Computed values

| Crystal | Symmetry | Theory | Result |
|---|---|---|---|
| NaAcRuH₆ | P3m1 | r²SCAN | principal EFG component Vzz at the Ru site -1.95 ×10²¹ V/m²; Ru quadrupolar asymmetry parameter ηQ 0.00; size of the Ru NMR quadrupolar coupling CQ 21.7 MHz; highest nuclear quadrupole resonance frequency of ruthenium 6.50 MHz |
| TiFeRhPt | I-4m2 | r²SCAN | principal EFG component Vzz at the Rh site 7.14 ×10²¹ V/m²; Rh quadrupolar asymmetry parameter ηQ 0.00 |
| CrZnAl₂ | I-4m2 | r²SCAN | principal EFG component Vzz at the Cr site -1.24 ×10²¹ V/m²; Cr quadrupolar asymmetry parameter ηQ 0.00; size of the Cr NMR quadrupolar coupling CQ 4.50 MHz; highest nuclear quadrupole resonance frequency of chromium 2.25 MHz; principal EFG component Vzz at the Zn site -2.05 ×10²¹ V/m²; Zn quadrupolar asymmetry parameter ηQ 0.00 |
| YMg₄S₅ | I4/mmm | r²SCAN | principal EFG component Vzz at the Y site 6.28 ×10²¹ V/m²; Y quadrupolar asymmetry parameter ηQ 0.00 |
| AgBi₂SnS₅ | Cmc2₁ | r2SCAN+rVV10 | principal EFG component Vzz at the Ag site -10.6 ×10²¹ V/m²; Ag quadrupolar asymmetry parameter ηQ 0.43; principal EFG component Vzz at the Sn site -1.09 ×10²¹ V/m²; Sn quadrupolar asymmetry parameter ηQ 0.30 |
| Cu₃BrF₄ | P-1 | r2SCAN+U | principal EFG component Vzz at the Br site -11.4 ×10²¹ V/m²; Br quadrupolar asymmetry parameter ηQ 0.83; size of the Br NMR quadrupolar coupling CQ 84.8 MHz; highest nuclear quadrupole resonance frequency of bromine 47.0 MHz |
| FeZr₆Cl₁₄ | Cmce | r2SCAN+rVV10 | principal EFG component Vzz at the Fe site -0.40 ×10²¹ V/m²; Fe quadrupolar asymmetry parameter ηQ 0.87 |
| Li₄Ba₂SrP₄ | Immm | r²SCAN | principal EFG component Vzz at the Li site 0.081 ×10²¹ V/m²; Li quadrupolar asymmetry parameter ηQ 0.40; size of the Li NMR quadrupolar coupling CQ 0.079 MHz; highest nuclear quadrupole resonance frequency of lithium 0.040 MHz; principal EFG component Vzz at the Ba site 4.66 ×10²¹ V/m²; Ba quadrupolar asymmetry parameter ηQ 0.67 |
| Zn₃SnSb₃ | R-3 | r2SCAN+rVV10 | principal EFG component Vzz at the Zn site -2.01 ×10²¹ V/m²; Zn quadrupolar asymmetry parameter ηQ 0.61; size of the Zn NMR quadrupolar coupling CQ 5.93 MHz; highest nuclear quadrupole resonance frequency of zinc 1.67 MHz; principal EFG component Vzz at the Sn site 1.64 ×10²¹ V/m²; Sn quadrupolar asymmetry parameter ηQ 0.00 |
| CuPd₂Cl₆ | C2/c | r2SCAN+U+rVV10 | principal EFG component Vzz at the Cu site -8.00 ×10²¹ V/m²; Cu quadrupolar asymmetry parameter ηQ 0.03; size of the Cu NMR quadrupolar coupling CQ 42.5 MHz; highest nuclear quadrupole resonance frequency of copper 21.3 MHz |
| Ba2UF8 | I4/mmm | r2SCAN+U | principal EFG component Vzz at the Ba site 5.18 ×10²¹ V/m²; Ba quadrupolar asymmetry parameter ηQ 0.02; size of the Ba NMR quadrupolar coupling CQ 29.6 MHz; highest nuclear quadrupole resonance frequency of barium 14.8 MHz; principal EFG component Vzz at the F site 3.38 ×10²¹ V/m²; F quadrupolar asymmetry parameter ηQ 0.40 |
| Zr₆RuZn | I4/mmm | r²SCAN | principal EFG component Vzz at the Ru site -1.63 ×10²¹ V/m²; Ru quadrupolar asymmetry parameter ηQ 0.00; size of the Ru NMR quadrupolar coupling CQ 18.2 MHz; highest nuclear quadrupole resonance frequency of ruthenium 5.45 MHz; principal EFG component Vzz at the Zn site -2.91 ×10²¹ V/m²; Zn quadrupolar asymmetry parameter ηQ 0.00 |